Computed values

At the HSE06@PBE level, Mg1 O2 Sn1 (space group P4mm) shows a calculated E$_g$ (direct) of 2.927 eV.

According to HSE06, an atomically thin sheet of ordered In$_{0.75}$Ga$_{0.25}$Se$_{0.75}$S$_{0.25}$ (biaxially strained in plane by -1.5%) has a calculated E$_g$ (direct) of 2.544 eV.